Simulation summary

We ran r2SCAN+rVV10 on a surface Rh atom (bonded to H and 9 Rh; level with the adsorbate-free surface's top heavy atom; one of 6 alike) beside reacted SiH4 (split into SiH (on Rh) and 3 × H (on Rh)) on bare Rh(111) (coverage 1.01 per nm²) (remark: other products may be lower) and found that its d_Rh-H is 1.88 Å, its minimum Rh–Rh bond length is 2.62 Å and its d$_{max}$(Rh–Rh) is 2.74 Å.